{"compound": "Nb3WS8", "space_group": "R3m, No. 160", "method": "r²SCAN+rVV10", "states at Fermi level with spin-orbit coupling [per eV per atom]": 0.40, "cohesive energy with spin-orbit coupling [eV/atom]": 5.50}
{"compound": "Ca3Pt6Al2", "space_group": "Im-3m, No. 229", "method": "r²SCAN", "states at Fermi level with spin-orbit coupling [per eV per atom]": 0.38, "cohesive energy with spin-orbit coupling [eV/atom]": 5.05}
{"compound": "Ag3SnTe2", "space_group": "C2/m", "method": "r²SCAN+rVV10", "states at Fermi level with spin-orbit coupling [per eV per atom]": 0.07}
{"compound": "YAsTe", "space_group": "Pnma, No. 62", "method": "r²SCAN+rVV10", "states at Fermi level with spin-orbit coupling [per eV per atom]": 0.21}
{"compound": "Mg3Pt2", "space_group": "C2/m", "method": "r²SCAN", "states at Fermi level with spin-orbit coupling [per eV per atom]": 0.31, "cohesive energy with spin-orbit coupling [eV/atom]": 3.82}
{"compound": "Ag7Sb", "space_group": "Fm-3m", "method": "r²SCAN", "states at Fermi level with spin-orbit coupling [per eV per atom]": 0.22}
{"compound": "La4Sb3S", "space_group": "P2/c", "method": "r²SCAN+rVV10", "states at Fermi level with spin-orbit coupling [per eV per atom]": 0.30}
{"compound": "MnPt7", "space_group": "Fm-3m, No. 225", "method": "r²SCAN", "states at Fermi level with spin-orbit coupling [per eV per atom]": 1.06, "cohesive energy with spin-orbit coupling [eV/atom]": 5.17}